First-principles data

At the PET-OMAD-S+D3(BJ) (machine-learned potential) level, trigonal ordered InSe0.75S0.25 in P3m1, trigonal shows a lowest optical phonon at the zone centre (negative if imaginary) of 22.08 cm⁻¹.

At the PBE level, rhombohedral InAg3O2 (indium silver oxide) in R-3m, rhombohedral shows a lowest optical phonon at the zone centre (negative if imaginary) of 31.71 cm⁻¹.

According to PET-OMat-S+D3(BJ) (machine-learned potential), trigonal elemental selenium in P3_221, trigonal (+1.6% biaxial strain parallel to (10-10), zero out-of-plane strain) has a lowest optical phonon at the zone centre (negative if imaginary) of 107.3 cm⁻¹.

At the r2SCAN level, tetragonal strontium titanium trioxide in I4/mcm, tetragonal (-1% uniaxial strain parallel to [001]) shows a lowest optical phonon at the zone centre (negative if imaginary) of -103.9 cm⁻¹.

At the PET-OMat-S (machine-learned potential) level, K2TaBiO6 in P4/mmm shows a lowest optical phonon at the zone centre (negative if imaginary) of -181.7 cm⁻¹.

At the PBEsol level, a sheet of Bi2Te2Se (+1.6% biaxial strain in its plane) shows a lowest optical phonon at the zone centre (negative if imaginary) of 35.75 cm⁻¹.

According to PBEsol, cubic C1 Ge1 Ni1 in F-43m, cubic (lattice fixed to that of NiSiC) has a lowest optical phonon at the zone centre (negative if imaginary) of 215.2 cm⁻¹.

At the PBEsol level, tetragonal Al2 As3 Ga2 P1 in P-4m2, tetragonal (under biaxial strain of -0.5% in the (001) plane) shows a lowest optical phonon at the zone centre (negative if imaginary) of 69.03 cm⁻¹.

At the PET-OMat-S (machine-learned potential) level, rhombohedral As1 Ga3 In4 N6 in R3m, rhombohedral shows a lowest optical phonon at the zone centre (negative if imaginary) of 18.43 cm⁻¹.

According to MACE-MPA-0 (machine-learned potential), rutile tin(IV) oxide has a lowest optical phonon at the zone centre (negative if imaginary) of 112.4 cm⁻¹.

At the LDA level, Zn4SeTe3 in Pmm2 shows a lowest optical phonon at the zone centre (negative if imaginary) of 50.50 cm⁻¹.

According to PBE, tetragonal PdTiGe (palladium titanium germanide) in P4/nmm, tetragonal has a lowest optical phonon at the zone centre (negative if imaginary) of 69.78 cm⁻¹.

At the PBEsol level, orthorhombic Al1 As1 In1 P1 in Pmm2, orthorhombic (-4.5% biaxial strain parallel to (001), zero out-of-plane strain) shows a lowest optical phonon at the zone centre (negative if imaginary) of 57.39 cm⁻¹, a mean electronic relative permittivity of 10.02 and a long-wavelength refractive index (mean over directions) of 3.165.

At the rev-vdW-DF2 level, orthorhombic BN (boron nitride) in Fmm2, orthorhombic (under biaxial strain of +1.5% in the (010) plane) shows a lowest optical phonon at the zone centre (negative if imaginary) of 748.7 cm⁻¹.

According to SevenNet-0+D3(BJ) (machine-learned potential), Hf2ZrSe6 in P-3m1 (-0.8% biaxial strain in the (0001) plane) has a lowest optical phonon at the zone centre (negative if imaginary) of 19.16 cm⁻¹.

At the PET-OMat-S (machine-learned potential) level, triclinic Sn6Pb5Si (tin lead silicide) in P1, triclinic shows a lowest optical phonon at the zone centre (negative if imaginary) of 15.34 cm⁻¹.

At the rigid-ion Morse (force field) level, hexagonal CaZnO2 (calcium zinc oxide) in P-6m2, hexagonal shows a lowest optical phonon at the zone centre (negative if imaginary) of -166.8 cm⁻¹.

According to PET-OMAD-S (machine-learned potential), orthorhombic Ta6HfC7 (tantalum hafnium carbide) in Immm, orthorhombic has a lowest optical phonon at the zone centre (negative if imaginary) of 75.37 cm⁻¹.

According to LDA, Ga2PSb in R-3m has a lowest optical phonon at the zone centre (negative if imaginary) of 73.08 cm⁻¹.

At the PET-MAD-S 1.6+D3(BJ) (machine-learned potential) level, trigonal GaYP2 (gallium yttrium phosphide) in P3m1, trigonal shows a lowest optical phonon at the zone centre (negative if imaginary) of 35.30 cm⁻¹.

At the PBEsol level, chalcopyrite ZnGeP2 in I-42d (+0.5% uniaxial strain along [001]) shows a lowest optical phonon at the zone centre (negative if imaginary) of 92.89 cm⁻¹, a mean electronic relative permittivity of 12.23 and a long-wavelength refractive index (mean over directions) of 3.497. When unstrained ZnGeP2 (chalcopyrite, I-42d) is measured, the electronic permittivity is 10.07 and the refractive index is 3.09.

According to PET-OMat-S (machine-learned potential), a freestanding sheet of ordered GaTe0.5Se0.5 (+0.5% in-plane biaxial strain) has a lowest optical phonon at the zone centre (negative if imaginary) of 46.83 cm⁻¹.

According to PET-OMAD-S+D3(BJ) (machine-learned potential), a freestanding sheet of SnPtSe4 (tin platinum selenide) (uniaxial strain εyy = +1.2%, y in-plane and ⊥ shortest lattice vector) has a lowest optical phonon at the zone centre (negative if imaginary) of 74.48 cm⁻¹.

At the PBEsol level, B11 TiAg shows a lowest optical phonon at the zone centre (negative if imaginary) of 97.82 cm⁻¹.

At the PET-OMat-S+D3(BJ) (machine-learned potential) level, trigonal Ga2 Si1 Te1 in P3m1, trigonal (under biaxial strain of -1% in the (0001) plane) shows a lowest optical phonon at the zone centre (negative if imaginary) of 45.53 cm⁻¹.

At the SevenNet-l3i5 (machine-learned potential) level, trigonal LuInGa2O6 (lutetium indium gallium oxide) in P-3m1, trigonal (lattice fixed to that of ScInGa2O6) shows a lowest optical phonon at the zone centre (negative if imaginary) of 76.39 cm⁻¹.

According to LDA, trigonal ordered Ga0.25Al0.75N in P3m1, trigonal (+1.6% uniaxial strain parallel to [0001]) has a lowest optical phonon at the zone centre (negative if imaginary) of 130.7 cm⁻¹.

At the PBEsol level, tetragonal Li2MnCoP2 (lithium manganese cobalt phosphide) in P-4m2, tetragonal shows a lowest optical phonon at the zone centre (negative if imaginary) of 232.6 cm⁻¹.

At the PBE level, rutile (titanium(IV) oxide) (at a pressure of 2.5 GPa) shows a lowest optical phonon at the zone centre (negative if imaginary) of -40.88 cm⁻¹, a mean electronic relative permittivity of 7.914 and a long-wavelength refractive index (mean over directions) of 2.813. In the lab, TiO2 (rutile, P42/mnm) at ambient pressure shows an electronic permittivity of 7.37 (weighted mean over directions) and a refractive index of 2.58 (single crystal, at 633 nm).

According to PBEsol, hexagonal intermetallic YMg2 in P6/mmm, hexagonal has a lowest optical phonon at the zone centre (negative if imaginary) of 97.40 cm⁻¹.

According to PBE, orthorhombic intermetallic Ca2AgIn in Amm2, orthorhombic has a lowest optical phonon at the zone centre (negative if imaginary) of 74.03 cm⁻¹.

According to PBE, trigonal As3 Ga5 In1 P3 in P3m1, trigonal has a lowest optical phonon at the zone centre (negative if imaginary) of 38.67 cm⁻¹.